When cubic spinel cadmium indium oxide is calculated with DFT-r2SCAN, the G is 48 GPa and the Young's modulus (Y) is 129 GPa.
We ran DFT-r2SCAN on Heusler ScPd2Sn (space group Fm-3m) and found that its total magnetic moment per atom is 0.00 μ_B/atom.